We ran SevenNet-l3i5 (machine-learned potential) on NaLiTa2O6 in R3 and found that its volume is 12 A^3/atom.
We ran DFT (r2SCAN) on trigonal HgZn3Se4 in P3m1 and found that its volume is 24 A^3/atom.
When cubic In4Sb3P in P-43m is calculated with DFT (LDA), the volume is 31 A^3/atom.
We ran PET-OMat-S (machine-learned potential) on rhombohedral AlGaP2 in R3m and found that its volume is 21 A^3/atom.